At the PBEsol+DMFT level, GaRh₂Sc₄ (#166) shows a max. long-lived d moment (PM state) of 0.000 Bohr magnetons, a largest instantaneous d-shell magnetic moment of 1.190 Bohr magnetons and an effective mass enhancement of 1.015.
At the PBEsol+DMFT level, Zn substituting for Cu in TiCo4Cu (F-43m) (1 in 4) shows a max. long-lived d moment (PM state) of 0.451 Bohr magnetons and a largest instantaneous d-shell magnetic moment of 1.626 Bohr magnetons.
At the PBEsol+DMFT level, a sheet of CoFCl (P21/m) (2 layers) shows a max. long-lived d moment (PM state) of 2.909 Bohr magnetons and a largest instantaneous d-shell magnetic moment of 2.925 Bohr magnetons.
At the PBEsol+DMFT level, Fe₂P₂O₇ (010) (#12) (11.9-Å-thick slab) shows a max. long-lived d moment (PM state) of 3.884 Bohr magnetons and a largest instantaneous d-shell magnetic moment of 3.899 Bohr magnetons.